Calculated properties

formula  system  theory  remark  ΔE_vac relative to the adsorbate-free surface [eV]
(-111)-oriented monoclinic HfO2 after surface hydroxylation (2.3 × 10¹⁴ terminal and 2.3 × 10¹⁴ bridging OH groups/cm²)  adsorbed product of the step O-H* + O-Zr(NMe2)3* → (O)2Zr(NMe2)2* + HNMe2 (earlier: Zr(NMe2)4 binds at O-H and loses NMe2 as HNMe2), coverage 0.76 per nm²  r²SCAN on r²SCAN+rVV10 geometries  the product may have lower forms  -0.38